Computed values

Calculations on Hf substituting for Mo (site 2 of 2) in β′-MoO3 (P21/c) (1 in 8) with SCAN yield a total spin moment ms of the cell of 2 μ_B and a largest on-site spin moment of 0.662 μ_B.
With LDA, we obtain for As substituting for Se (next to 3 Hf) in Hf2PtS4Se2 (P3m1) (12.5% As) (remark: doubtful) a total spin moment ms of the cell of 0.121 μ_B and a largest on-site spin moment of 0.018 μ_B.
Calculations on a neutral O interstitial (O(i)) in GaMnLa3S7 (No. 173) (24-atom host supercell) with r2SCAN+rVV10 (remark: not the ground state) yield a total spin moment ms of the cell of 10 μ_B and a largest on-site spin moment of 4.391 μ_B.
Calculations on Nb-site Ir (Ir(Nb)) in NbKO3 (No. 6) (substitution level 1/6) with GAM yield a total spin moment ms of the cell of 1.999 μ_B and a largest on-site spin moment of 1.001 μ_B.
With HSE06, we obtain for a neutral H interstitial in Ga4Al4P7As (P1) (32-atom cell) (remark: doubtful) a total spin moment ms of the cell of 0.000 μ_B and a largest on-site spin moment of 0.000 μ_B.
Calculations on Ga-site Si (Si(Ga)) (site 1 of 5) in Al3Ga5P3As5 (No. 156) (substitution level 1/15) with r2SCAN (remark: doubtful) yield a total spin moment ms of the cell of 0.372 μ_B and a largest on-site spin moment of 0.056 μ_B.
Calculations on Se-site As (As(Se)) (site 1 of 5) in ordered Mg0.4Cd0.6Se (No. 8) (substitution level 1/15) with r2SCAN yield a total spin moment ms of the cell of 1 μ_B and a largest on-site spin moment of 0.354 μ_B.
With PBEsol, we obtain for a neutral Si vacancy (V(Si)) (4-fold site) in HfGeSiN4 (No. 8) (28-atom host supercell) (remark: doubtful: the moment doesn't fit the electron count, so bands are partly filled on this k-mesh) a total spin moment ms of the cell of 1.027 μ_B and a largest on-site spin moment of 0.526 μ_B.